## amorphous indium gallium zinc oxide with an atomic ratio of In:Ga:Zn = 5:1:6, O atom (bonded to 3 In and 1 Zn; 3.59 Å from the defect) at interstitial H (charge -1; as a hydroxyl; nearest metals Zn at 2.5 Å, In at 2.6 Å, In at 2.6 Å, Ga at 2.7 Å and Zn at 2.9 Å)
HSE06 on r²SCAN geometries results
remark: such values missed their lab check; a learned potential made the glass; it may ionize in a larger cell; metals trap two of the electrons, and in HSE06 such forms are almost never as stable as charge +1; the sign means little, as η is near 1
¹⁷O QCC (C_Q): 2.56 MHz

## amorphous form of InGaZnO4, O atom (bonded to 2 In and 1 Zn; 3.72 Å from the defect) at an O vacancy holding one H (charge +1; as H on metal; the missing O was bonded to 1 In, 1 Ga and 1 Zn; nearest metals Ga at 2.0 Å, Zn at 2.0 Å, In at 2.5 Å, Zn at 3.2 Å and In at 3.4 Å)
LAK on r²SCAN geometries results
remark: such values missed their lab check; a learned potential made the glass
¹⁷O QCC (C_Q): 4.51 MHz

## polar orthorhombic HfO2 in Pca21, Si–H complex (Si_Hf–H_i), in its lowest form at each charge
HSE06 hybrid DFT results
remark: not checked against measurements
relaxation volume (charge state +1, electron reservoir at the VBM): -1.1 Å3
relaxation volume (charge state +1, electron reservoir at the CBM): 0.3 Å3
slope of defect formation energy vs. (001) biaxial tensile strain, charge state +1, Fermi level at VBM: 7 meV/%
rate of change of formation energy with axial tensile strain, stress applied along [100] only, charge +1, electron chemical potential at the valence band maximum: -122 meV/%

## gamma-TiAl
PBEsol + Boltzmann transport with electron-phonon scattering results
remark: the same calculation in r2SCAN missed its lab check
a-axis phonon-limited resistivity at 295 K: 16.0 μΩ-cm
phonon-limited electrical resistivity along c at 295 K: 28.9 μΩ-cm
phonon-limited electrical resistivity at 295 K from the direction-averaged conductivity: 18.8 μΩ-cm
electron mean free path λ at 295 K, from the ρλ product and the phonon-limited resistivity: 4.52 nm

## Ni migration along the Σ9 (221)[1-10] symmetrical tilt grain boundary in fcc Cu
r2SCAN meta-GGA results
remark: this method missed its lab check
energy barrier for migration along [1-10] of the pair formed by Ni on a Cu site and a Cu vacancy: 0.47 eV
energy barrier for migration along [11-4] of the pair formed by Ni on a Cu site and a Cu vacancy: 0.47 eV
Em(Ni_i) along [1-10], interstitial or interstitialcy: 0.42 eV
Em(Ni_i) along [11-4], interstitial or interstitialcy: 0.54 eV

## Ru in P63/mmc, interstitial Br, most stable site, Br next to 4 Ru
r2SCAN meta-GGA results
energy quantum of the softest of the three localised bromine vibrations with the host held fixed: 40 meV
energy quantum of the second-highest of the three localised bromine vibrations with the host held fixed: 40 meV
highest of the three localised-mode energies of bromine (frozen host): 47 meV

## α-cristobalite SiO2(101) with 4.9 single silanols per nm², reaction O-Hf(C5H5)(NMe2)2* + H2 → O-HfH(C5H5)(NMe2)* + HNMe2 (co-reactant's ligand exchange; following O-H* + HfCp(NMe2)3 → O-Hf(C5H5)(NMe2)2* + HNMe2; the grafted Hf is bonded to one O of the surface), 1.63 nm² cell
ωB97M-V//r²SCAN+rVV10 results
remark: r2SCAN+rVV10 missed its lab check on barriers; a lower path may exist
Ea (relative to the adsorbed state): 1.14 eV
transition-state energy relative to the separated reactants: 1.08 eV

## SeOBr + Br⁺ + 2e⁻ channel in the electron ionization of gas-phase SeOBr2
CCSD(T)//ωB97X-D3(BJ) results
remark: not checked against measurements
0 K thermochemical limit for the reaction: 13.34 eV

## CH2CHCHCH* → CHCHCHCH* + H* on Mo(110)
harmonic transition-state theory on rev-vdW-DF2 results
remark: this method missed its lab check on barriers
log10 of the forward rate constant in s⁻¹ at 200 °C: 11.1
log10 of the forward rate constant in s⁻¹ at 300 °C: 11.5
log10 of the forward rate constant in s⁻¹ at 400 °C: 11.8
300 °C reverse rate constant per site at unit coverages, log10(k/s⁻¹): 5.0

## gas-phase ion-pair formation e⁻ + Si(OH)(OtBu) → Si(OtBu)⁺ + OH⁻ + e⁻
ωB97M-V//ωB97X-D3(BJ) results
remark: not checked against measurements
0 K thermochemical limit for the reaction: 9.34 eV

## conversion of adsorbed AlH(CH3)2Cl and adsorbed TiCl3 into adsorbed Al(CH3)2Cl and adsorbed TiHCl3 on Al-terminated Al3Ti(110)
harmonic transition-state theory on RPBE//rev-vdW-DF2 results
remark: an adsorbate has partly split; further bonds break past the saddle
300 °C reverse rate constant per site at unit coverages, log10(k/s⁻¹): 4.8

## a free-standing (001) film of 6 cation layers cut from anatase (I41/amd) TiO2, 2×2 cell, with 3 HF taken up on each face per 57 Å² cell
r²SCAN+rVV10 results
remark: not checked against measurements; sensitive to the arrangement of H
absolute difference in E_vac between the top and bottom surfaces: 0.01 eV
ΔIP vs. bare film (bulk VBM reference, mean of both surfaces): 0.58 eV